Calculated properties

We ran B3LYP on Ca3CuZr4(AsO4)8 (space group #42) (remark: the magnetic order is undecided) and found that its largest atomic moment is 0.79 μB and its magnetisation is 0.02 T.
When Bi4MoSi5O18 (space group Pm) is calculated with HSE06 (remark: the magnetic order is undecided), the largest atomic moment is 0.94 μB, the magnetisation is 0.00 T and the lead of parallel spins over the best other order is -1 meV per magnetic atom.